Within HSE06 (partly with r2SCAN force constants) + T-matrix and Boltzmann transport, interstitial P in cubic BAs (F-43m) (charge +1, no free-carrier scattering, 1e20 defects/cm³) (remark: the same calculation in r2SCAN missed its lab check on dopants that give free carriers; from a small supercell, whose images affect the defect strongly) is found to have a κL at 200 K of 98.8 W/m·K, a κL at 400 K of 81.3 W/m·K and a κL at 600 K of 71.6 W/m·K.
Interstitial Mg in rutile SnO2 (P42/mnm) (charge +2, no free-carrier scattering, 1e20 defects/cm³, averaged over directions) was studied in PBEsol (partly with r2SCAN force constants) + T-matrix and Boltzmann transport (remark: the same calculation in r2SCAN missed its lab check on dopants that give free carriers; the defect's scattering is probably a little low), where its κL at 200 K equals 38.4 W/m·K, its κL at 400 K equals 20.4 W/m·K and its κL at 600 K equals 14.0 W/m·K.
Within HSE06 (partly with r2SCAN force constants) + T-matrix and Boltzmann transport, N on Te's site in ZnTe (F-43m) (charge -1, no free-carrier scattering, 1e20 defects/cm³) (remark: the same calculation in r2SCAN missed its lab check on dopants that give free carriers; the defect's scattering is probably a little low) is found to have a κL at 200 K of 17.4 W/m·K, a κL at 400 K of 9.43 W/m·K and a κL at 600 K of 6.19 W/m·K.
Within r2SCAN + T-matrix and Boltzmann transport, a Fe substitutional on Ga in monoclinic Ga2O3 (octahedral Ga site, charge +1, 2 unpaired electrons, no free-carrier scattering, 1e20 defects/cm³, averaged over directions) (remark: this method missed its lab check on dopants that give free carriers; the defect's scattering is probably a little low; leaves out scattering by the defect's spin or reorientation; the change in the bonds probably reaches beyond the atoms calculated) is found to have a κL at 200 K of 29.2 W/m·K, a κL at 400 K of 12.9 W/m·K and a κL at 600 K of 8.38 W/m·K.